First-principles data

Within r2SCAN, AgAlO2 (silver aluminate) (Pna21, no. 33) (shear strain of +2.4% between the [001] and [010] directions) is found to have an average nearest-neighbor distance of 1.904 Å, a shortest Ag–neighbor distance in the first coordination shell of 2.334 Å and a maximum first-shell Ag–neighbour separation r_max of 2.502 Å.
Within r2SCAN, BaCu2SiS3Se (P1, no. 1) (in the BaCu2GeS3Se lattice) is found to have an average nearest-neighbor distance of 2.340 Å and a mean bond length between the Si site and its 4 nearest neighbours of 2.186 Å.
Within r2SCAN, Hf3GeSn2 (P3m1, no. 156) (in the Pb3GeSn2 lattice) is found to have an average nearest-neighbor distance of 2.898 Å and a mean bond length between the Hf site and its 4 nearest neighbours of 2.954 Å.
Within r2SCAN, Co2N (Pnnm) (+2.4% biaxial strain in the (001) plane, other dimensions held) is found to have an average nearest-neighbor distance of 1.894 Å, a shortest Co–neighbor distance in the first coordination shell of 1.894 Å and a maximum first-shell Co–neighbour separation r_max of 1.907 Å.
Within r2SCAN+D3(BJ), CuCl3 (C2/m, no. 12) ([001] axis strained by -3.6%, remaining dimensions unchanged) is found to have an average nearest-neighbor distance of 2.321 Å, a shortest Cu–neighbor distance in the first coordination shell of 2.318 Å and a maximum first-shell Cu–neighbour separation r_max of 2.330 Å.
Within HSE06, K2ZnPbO4 (P2/m) (on the lattice of K2CdPbO4) is found to have an average nearest-neighbor distance of 2.344 Å and a mean bond length between the Zn site and its 6 nearest neighbours of 2.274 Å.
Within r2SCAN+D3(BJ), 2H-WSe2 (P63/mmc) (+4.5% shear strain between [11-20] and [0001]) is found to have an average nearest-neighbor distance of 2.526 Å, a shortest Se–neighbor distance in the first coordination shell of 2.526 Å and a maximum first-shell Se–neighbour separation r_max of 2.530 Å.
Mg2GeO4 (Imma) (on the lattice of Mg2ZrO4) was studied in r2SCAN, where its average nearest-neighbor distance equals 1.989 Å and its mean bond length between the Ge site and its 6 nearest neighbours equals 1.997 Å.
Within PBEsol, SrCdF4 (I41/a) (on the lattice of SrZnF4) is found to have an average nearest-neighbor distance of 2.258 Å and a mean bond length between the Cd site and its 4 nearest neighbours of 2.223 Å.
Within HSE06, roquesite (copper indium sulfide) (+3% (001) biaxial strain, out-of-plane dimension fixed) is found to have an average nearest-neighbor distance of 2.433 Å, a shortest Cu–neighbor distance in the first coordination shell of 2.407 Å and a maximum first-shell Cu–neighbour separation r_max of 2.407 Å.
Within r2SCAN, Ga3As2Sb (P3m1, no. 156) (in the In3As2Sb lattice) is found to have an average nearest-neighbor distance of 2.655 Å and a mean bond length between the Ga site and its 4 nearest neighbours of 2.713 Å.
Within r2SCAN, MnP-type nickel germanide ([010] axis strained by +3%, remaining dimensions unchanged) is found to have an average nearest-neighbor distance of 2.338 Å, a shortest Ni–neighbor distance in the first coordination shell of 2.338 Å and a maximum first-shell Ni–neighbour separation r_max of 2.888 Å.
MgGeO3 (Cmcm) (on the lattice of MgSiO3) was studied in HSE06, where its average nearest-neighbor distance equals 1.871 Å and its mean bond length between the Ge site and its 6 nearest neighbours equals 1.848 Å.
Within r2SCAN, zinc-blende cadmium sulphide (F-43m, no. 216) ([111] axis strained by +1.5%, remaining dimensions unchanged) is found to have an average nearest-neighbor distance of 2.559 Å, a shortest Cd–neighbor distance in the first coordination shell of 2.559 Å and a maximum first-shell Cd–neighbour separation r_max of 2.564 Å.
Within r2SCAN, Sn4SSe2Te (R3m, no. 160) (in the Ge4SSe2Te lattice) is found to have an average nearest-neighbor distance of 2.869 Å and an average first-shell bond length around the Sn site of 2.881 Å.
Within r2SCAN+D3(BJ), 2Ha-tantalum diselenide (shear strain of +3.38% between the [1-100] and [0001] directions) is found to have an average nearest-neighbor distance of 2.588 Å, a shortest Se–neighbor distance in the first coordination shell of 2.588 Å and a maximum first-shell Se–neighbour separation r_max of 2.595 Å.
Within r2SCAN, AlInSbBi (Pmm2, no. 25) (-2.4% (010) biaxial strain, out-of-plane dimension fixed) is found to have an average nearest-neighbor distance of 2.710 Å, a shortest Al–neighbor distance in the first coordination shell of 2.657 Å and a maximum first-shell Al–neighbour separation r_max of 2.725 Å.
Within rVV10, HgHBr (P1, no. 1) (in the HgHI lattice) is found to have an average nearest-neighbor distance of 2.100 Å and a mean bond length between the Br site and its 9 nearest neighbours of 3.416 Å.
Within PBEsol, AuInTe4 (C2/m, no. 12) (+3% (001) biaxial strain, out-of-plane dimension fixed) is found to have an average nearest-neighbor distance of 2.809 Å, a shortest In–neighbor distance in the first coordination shell of 2.959 Å and a maximum first-shell In–neighbour separation r_max of 2.999 Å.
ScGaAl2N4 (P3m1, no. 156) ([0001] axis strained by +1%, remaining dimensions unchanged) was studied in r2SCAN, where its average nearest-neighbor distance equals 1.939 Å, its shortest Al–neighbor distance in the first coordination shell equals 1.907 Å and its maximum first-shell Al–neighbour separation r_max equals 1.944 Å.
delafossite silver indium oxide (R-3m, no. 166) ([1-100] axis strained by +2.4%, remaining dimensions unchanged) was studied in HSE06, where its average nearest-neighbor distance equals 2.116 Å, its shortest In–neighbor distance in the first coordination shell equals 2.187 Å and its maximum first-shell In–neighbour separation r_max equals 2.214 Å.
Within r2SCAN, Ti3Mo3Ge2Si (P-62m) (+2% uniaxial strain along [0001], other dimensions held) is found to have an average nearest-neighbor distance of 2.571 Å, a shortest Ge–neighbor distance in the first coordination shell of 2.629 Å and a maximum first-shell Ge–neighbour separation r_max of 2.745 Å.
GaPV2O8 (C2/m, no. 12) (in the AlGaV2O8 lattice) was studied in r2SCAN, where its average nearest-neighbor distance equals 1.718 Å and its mean bond length between the P site and its 6 nearest neighbours equals 1.728 Å.
TiCoIrAl (Pmmm) (on the lattice of TiCoNiAl) was studied in r2SCAN, where its average nearest-neighbor distance equals 2.493 Å and its mean bond length between the Ir site and its 14 nearest neighbours equals 2.686 Å.
Within r2SCAN, Ba2IrCu (R3m) (+1.5% biaxial strain in the (0001) plane, other dimensions held) is found to have an average nearest-neighbor distance of 2.913 Å, a shortest Cu–neighbor distance in the first coordination shell of 2.572 Å and a maximum first-shell Cu–neighbour separation r_max of 2.572 Å.
Within HSE06, Ag2TeI4 (I4/m, no. 87) (+1.6% (100) biaxial strain, out-of-plane dimension fixed) is found to have an average nearest-neighbor distance of 2.900 Å, a shortest Ag–neighbor distance in the first coordination shell of 2.888 Å and a maximum first-shell Ag–neighbour separation r_max of 2.889 Å.
CoPtGe2Si2 (R-3m, no. 166) (in the CoNiGe2Si2 lattice) was studied in r2SCAN, where its average nearest-neighbor distance equals 2.287 Å and its mean bond length between the Pt site and its 8 nearest neighbours equals 2.463 Å.
MgSiO3 (magnesium metasilicate) (Ibam, no. 72) (shear strain of +2.25% between the [001] and [010] directions) was studied in r2SCAN, where its average nearest-neighbor distance equals 1.681 Å, its shortest Si–neighbor distance in the first coordination shell equals 1.614 Å and its maximum first-shell Si–neighbour separation r_max equals 1.635 Å.
Rb2SeBr6 (Fm-3m, no. 225) (in the Rb2SeCl6 lattice) was studied in HSE06, where its average nearest-neighbor distance equals 2.776 Å and its average first-shell bond length around the Br site equals 2.536 Å.
Within r2SCAN, In3GaAlAs5 (R3m, no. 160) (in the In3GaAlP5 lattice) is found to have an average nearest-neighbor distance of 2.457 Å and a mean bond length between the As site and its 4 nearest neighbours of 2.485 Å.
beta-gallium telluride (shear strain of +5.4% between the [11-20] and [1-100] directions) was studied in r2SCAN+D3(BJ), where its average nearest-neighbor distance equals 2.536 Å, its shortest Te–neighbor distance in the first coordination shell equals 2.646 Å and its maximum first-shell Te–neighbour separation r_max equals 2.683 Å.
NbRuRhCu (Pmmm, no. 47) (in the NbRuNiCu lattice) was studied in r2SCAN, where its average nearest-neighbor distance equals 2.576 Å and its mean bond length between the Rh site and its 12 nearest neighbours equals 2.659 Å.